Calculated properties

## CuIn2AsTe2 (I-4m2)
r2SCAN results
remark: without scattering by electrons
r2SCAN-BTE κ_l ∥ a at 300 K: 9.75 W/(m K)
BTE-calculated b-direction phonon thermal conductivity κ_ph at 300 K in r2SCAN: 9.75 W/(m K)
lattice thermal conductivity along the c axis at 300 K (BTE, r2SCAN): 6.75 W/(m K)
isotropic average of the lattice thermal conductivity tensor at 300 K without isotopic disorder (phonon Boltzmann equation, r2SCAN meta-GGA): 8.84 W/(m K)
lattice thermal conductivity along the most conductive direction at 300 K (BTE, r2SCAN): 9.75 W/(m K)